First-principles data

Compound & Symmetry & System & Method & Mean atomic volume [Å3/atom] \\
\hline
V3Cu2 & I4/mmm, No. 139 & at p = 4 GPa & GGA-PBEsol & 12.1 \\